Simulation summary

crystal	system	functional	ligand carboxyl O–Sb Wiberg bond order	Sb–N(amine) Wiberg bond index	smallest Wiberg bond order among the Sb–OH bonds	max. WBI(Sb–OH)	Wiberg index of the antimony–water bond
[Sb(C$_2$H$_4$NO$_2$)(OH)$_2$(H$_2$O)]⁰(aq)	roughly square pyramidal, singlet, ligand bound by 1 amine N and 1 carboxyl O; ligand, in any protonation state: glycinate	ωB97M-V/SMD//B3LYP-D4 with no outer waters	0.46	0.28	0.64	0.69	0.09